According to r2SCAN-D4//PBE0-D3(BJ), the gas-phase reaction YCp2(vinyl) → YCp2 + vinyl (remark: not checked against measurements) has a bond dissociation energy at 298 K (as an enthalpy) of 323.7 kJ/mol.
According to PBE0-D3(BJ)/SMD//B3LYP-D4, Si(CH₃)₃(NHSi(OH)₃) + HF → Si(CH₃)₃(NH₂) + SiF(OH)₃ (in water) (purely implicit solvation in pure water, undissociated molecules at 1 M) (remark: checked against only a few measurements; the continuum hydrates HF too weakly) has a Δ$_{r}$G(25 °C) of -65.0 kJ/mol.
At the a collision-limit estimate on PBE0-D3(BJ) level, the gas-phase reaction Al2Cl6 → 2 AlCl3 (remark: not checked against measurements) shows an upper-bound log10 k(p→∞) at 200 °C, with k in s⁻¹ of 3.6, an upper-bound log10 k(p→∞) at 300 °C, with k in s⁻¹ of 6.2 and an upper-bound log10 k(p→∞) at 400 °C, with k in s⁻¹ of 8.0.
At the HISS level, N_O in amorphous In-Ga oxide (In:Ga = 1:2) (original O-site coordination: 1 Ga + 2 In at 1.83, 2.06 and 2.15 Å, respectively) (remark: a learned potential made the glass; not checked against measurements, and a related check on crystals missed; a single hole may be bound too weakly; one site in one model) shows an effective U of the defect of -0.80 eV.
At the PBEsol level, Y-substituted wurtzite AlN (16.7% cation-site substitution) ((0001) film, -3% biaxial strain, one Al$_{40}$Y$_{8}$N$_{48}$ SQS) (remark: not checked against measurements) shows a unit-cell parameter a of 3.133 Å and a c-axis lattice parameter of 5.201 Å.
According to r2SCAN+rVV10, one Au atom on a free-standing h-BN monolayer with a four-atom vacancy (one B atom plus its three nearest neighbors removed) (at the top of the penetration barrier) has an out-of-plane distance from the centre plane of the sheet of 0.78 Å, a Bader charge of Au of -0.64 e, a Hirshfeld magnetic moment of Au of 0.44 μ_B, a net spin magnetization of 1 μ_B, a shortest Au–B distance d$_{min}$ of 2.06 Å and a sheet distortion energy (E$_{dist}$) of 1.33 eV.
At the G0W0 from r2SCAN + r2SCAN relaxation energies level, bismuth at the tantalum position in B-tantala (C2/c, #15) (remark: spin-orbit coupling matters here, and is left out; the host's gap is unsure; the carriers probably lie mostly on the host's atoms; not converged with the cell's size; not checked against measurements) shows a (0/−2) level relative to the valence band maximum of 2.24 eV.
According to r2SCAN + T-matrix and Boltzmann transport, a copper interstitial defect in alpha-gallium(III) nitride (charge +1, defect conc. 1E20 cm-3, w/o free-carrier scattering) (remark: this method missed its lab check on dopants that give free carriers; the defect's scattering is probably a little low) has a lattice thermal conductivity perpendicular to the c axis at 300 K of 109 W m-1 K-1 and a κ$_{ph}$(300 K) along c of 107 W m-1 K-1.
At the r2SCAN+rVV10 level, the reaction Ga(N2H4)2* + 3 F* → Ga vacancy + GaF3(N2H4)2(g) at a top Ga atom (originally bonded to 3 F and 2 O) on fluorinated β-Ga2O3(010), with 11.6 F per nm² (1.37 nm² cell) (remark: not checked against measurements; a state may be metastable; the surface is metastable, as it has a lower form) shows an energy cost of releasing the etch product from the surface into the gas phase of 5.69 eV.
At the transition-state theory on rev-vdW-DF2//r2SCAN+rVV10 level, (cyclopentadienyl)tris(dimethylamido)hafnium adsorbed on a full inhibitor layer of trichloro(propyl)silane (bound by Si(nPr)Cl3 + H* → SiC3H7Cl2* + HCl; 2.5 per nm²) on amorphous HfO$_{2}$ with 6.7×10¹⁴ OH/cm² (1.19 nm² supercell) (remark: not checked against measurements; one patch of a glass that a learned potential made; with estimated vibrations) shows a log10 of the molecular desorption rate constant in s⁻¹ at 150 °C of 11.7.
At the RPBE on r2SCAN+rVV10 geometries level, one Re atom on free-standing pristine monolayer 1H-MoTe2 (remark: not checked against measurements) shows a permeation barrier across the sheet, referenced to the lowest-energy site of 3.28 eV.
According to rev-vdW-DF2, NH$_{2}$ on clean Cu(100) (non-dissociative adsorption, θ = 0.99 nm⁻²) (remark: the same calculation in r2SCAN+rVV10 missed its lab check) has an electronic adsorption energy ΔE$_{ads}$, exothermic negative of -2.84 eV.